DFT results

Crystal, Space group, Functional, Remark, Calculated electronic band gap [eV]
Dy5Mo(BO3)6, P-3, DFT (r2SCAN), 4f levels left out, 2.7